Calculated properties

tungsten mononitride (Pm3̄m), substitutional Sb impurity at the N site / PBEsol on r²SCAN geometries (remark: not checked against measurements) / E_sol(Sb) vs. bulk Sb and N₂ 7.28 eV
vanadium nitride (P6̄m2), Pt in an interstitial position / RPBE on r²SCAN geometries (remark: not checked against measurements; it pushes an atom of V off its site) / solution energy of Pt relative to bulk Pt 12.96 eV
non-crystalline GeSe₂, one triplet O2 molecule, lowest-energy solute site in one amorphous cell, centred 3.42 Å from the nearest atom of the solute-free host, minimum solute–host separation r(O–Se) = 3.30 Å / PBE0-D3(BJ) on r²SCAN+rVV10 geometries (remark: not checked against measurements; a learned potential made the glass; the search can miss sites where the gas takes an electron or reacts) / dissolution energy (referenced to the free gas, negative if favorable) -0.19 eV
tantalum nitride (P6̄m2), V_Ta–I complex, I neighboring 6 N and 8 Ta, vacancy creation included, reference states: I2(g) for added I, elemental tantalum for removed Ta / r2SCAN (remark: not checked against measurements) / heat of solution without zero-point correction 9.29 eV / dissolution energy including zero-point vibrational energy 9.31 eV
rhodium silicide (Pnma), substitutional Ni impurity at the Si site, rich limits from the elemental reference phases or the onset of spontaneous vacancy formation, neglecting secondary compound phases / optB86b-vdW on r²SCAN geometries (remark: not checked against measurements) / heat of solution of bulk nickel at the Rh-rich limit 1.11 eV / heat of solution of bulk nickel at the Si-rich limit 2.68 eV
Ti5Si3 (P63/mcm), B trapped at a vacancy of Si, B next to 9 Ti, including the vacancy's formation, B taken from α-rhombohedral B, removed Si referred to the pure element / r²SCAN+rVV10 on rescaled r²SCAN geometries (remark: not checked against measurements) / heat of solution without zero-point correction 1.25 eV
extra Ir atom in OSG (SiCOH) with a methyl group on every Si, total charge -1, E_F halfway between the band edges, sample mean over cells with the metal at each cell's lowest-energy site / r²SCAN+rVV10 on r²SCAN geometries (remark: not checked against measurements; the glass is a bond-switching model) / solution energy referenced to bulk Ir 4.76 eV / solution energy referenced to the isolated Ir atom -2.82 eV
trimolybdenum silicide (Pm3̄n), substitutional Na impurity at the Si site / optB86b-vdW on r²SCAN geometries (remark: not checked against measurements) / solution energy of Na relative to bulk Na and bulk Si 4.59 eV
Ta4N3 (I4/mmm), F trapped at a vacancy of N, the lowest of the inequivalent N sites, F next to 5 Ta and 4 N, including the vacancy's formation, F taken from F2 gas, removed N referred to the pure element / RPBE on rescaled r²SCAN geometries (remark: not checked against measurements) / heat of solution without zero-point correction 0.85 eV / solution energy including r2SCAN zero-point energy 0.88 eV
single interstitial Cs atom in a-Si₂N₂O, total charge +1, E_F halfway between the band edges, sample mean over cells with the metal at each cell's lowest-energy site / r²SCAN+rVV10 on r²SCAN geometries (remark: not checked against measurements; a learned potential made the glass; the guest binds to a flaw of the glass in some cells; the glass settled further in some cells) / solution energy referenced to bulk Cs -1.30 eV / solution energy referenced to the isolated Cs atom -2.07 eV
an extra La atom in porous organosilicate glass (SiCOH) with two methyl groups to three Si, charge 0, mean over cells' lowest sites / PBEsol on r²SCAN geometries (remark: not checked against measurements; the glass is a bond-switching model) / solution energy referenced to bulk La 1.08 eV / solution energy referenced to the isolated La atom -3.66 eV
non-crystalline Y₂Si₂O₇, one H2O molecule, lowest-energy solute site in one amorphous cell, centred 2.35 Å from the nearest atom of the solute-free host, minimum solute–host separation r(H–O) = 1.63 Å / r²SCAN on r²SCAN+rVV10 geometries (remark: not checked against measurements; a learned potential made the glass; for the intact gas, which may also react with the glass) / dissolution energy (referenced to the free gas, negative if favorable) -0.69 eV
an extra Ta atom in hydrogenated amorphous silicon nitride (SiN:H) with 20% H, charge +1, Fermi level at mid-gap, mean over cells' lowest sites / DD-PBE0 on r²SCAN geometries (remark: not checked against measurements; the glass is a bond-switching model; the glass settled further in some cells) / solution energy referenced to the isolated Ta atom -5.89 eV
interstitial Mn atom in amorphous hydrogenated silicon carbonitride, a-SiCN:H, containing 39 at.% H, total charge +1, E_F halfway between the band edges, sample mean over cells with the metal at each cell's lowest-energy site / PBEsol on r²SCAN geometries (remark: not checked against measurements; the glass is a bond-switching model) / solution energy referenced to bulk Mn 2.77 eV / solution energy referenced to the isolated Mn atom -1.78 eV
single interstitial Li atom in a-GeS₂, total charge +1, E_F halfway between the band edges, sample mean over cells with the metal at each cell's lowest-energy site / HSE06 on r²SCAN geometries (remark: not checked against measurements; a learned potential made the glass; the guest binds to a flaw of the glass in some cells; the glass settled further in some cells) / solution energy referenced to the isolated Li atom -3.30 eV
non-crystalline TiSi₂O₆, one CH4 molecule, lowest-energy solute site in one amorphous cell, centred 2.75 Å from the nearest atom of the solute-free host, minimum solute–host separation r(H–O) = 2.48 Å / PBE0-D3(BJ) on r²SCAN+rVV10 geometries (remark: not checked against measurements; a learned potential made the glass; bonds of the glass change; counted from a lower form of the glass) / dissolution energy (referenced to the free gas, negative if favorable) 0.01 eV
TaB2 (P6/mmm), interstitial Fe / r2SCAN (remark: not checked against measurements; the ideal crystal is unstable in this method; it pushes an atom of B off its site) / solution energy of Fe relative to bulk Fe 4.83 eV
niobium diboride (P6/mmm), V_B–Cl complex, Cl coordinated by 1 B, vacancy formation energy included, Cl from HCl releasing H₂, removed B referenced to elemental B / r2SCAN (remark: not checked against measurements; the real crystal is probably full of vacancies, unlike this ideal one) / heat of solution without zero-point correction 9.07 eV / dissolution energy including zero-point vibrational energy 9.07 eV
cobalt disilicide (Fm3̄m), Fe in an interstitial position / PBEsol on r²SCAN geometries (remark: not checked against measurements) / solution energy of Fe relative to bulk Fe -0.98 eV
trinickel silicide (Pm3̄m), substitutional K impurity at the Ni site / optB86b-vdW on r²SCAN geometries (remark: not checked against measurements) / solution energy of K relative to bulk K and bulk Ni 6.29 eV
Mo₃Al intermetallic (Pm3̄n), substitutional Cu impurity at the Mo site / PBEsol on r²SCAN geometries (remark: not checked against measurements) / solution energy of Cu relative to bulk Cu and bulk Mo 1.78 eV
amorphous organosilicate dielectric (SiCOH) containing one -CH3 group per silicon atom (simulated as Si₂₂C₂₂O₃₃H₆₆), one NO molecule, lowest-energy solute site in one amorphous cell, centred 2.72 Å from the nearest atom of the solute-free host, minimum solute–host separation r(O–H) = 2.57 Å / PBE0-D3(BJ) on r²SCAN+rVV10 geometries (remark: not checked against measurements; the glass is a bond-switching model; the search can miss sites where the gas takes an electron or reacts) / dissolution energy (referenced to the free gas, negative if favorable) -0.20 eV
single interstitial Y atom in a-Ru₄₆W₂₈N₂₆, geometry-optimized from the largest cavities, site average / RPBE on r²SCAN geometries (remark: not checked against measurements; a learned potential made the glass; the glass settled further at some sites; an estimate, as the glass settled further at some sites) / solution energy referenced to bulk Y -1.58 eV
V2N (P-31m), Ag on N's site, the lowest of the inequivalent sites, rich limits set by the pure elements or spontaneous vacancies, ignoring other compounds / r2SCAN (remark: not checked against measurements) / heat of solution of bulk silver at the V-rich limit 5.68 eV / heat of solution of bulk silver at the N-rich limit 8.97 eV